According to r2SCAN + Landauer transport, Mo substituting for Al at the Σ3 (112)[1-10] symmetric tilt grain boundary in CsCl-type RuAl (4.59 solute atoms per nm²) (remark: this method missed its lab check on pure metals' clean boundaries; may not be converged) has an increase in resistance-area product over the clean boundary of 0.588 fΩ m², an ASR (area-specific resistance) of 1.24 fΩ m², a ⟨R⟩, average electron reflection probability of 63.0 % and a ballistic Landauer conductance per unit area of 0.5063 ×10¹⁵ S/m².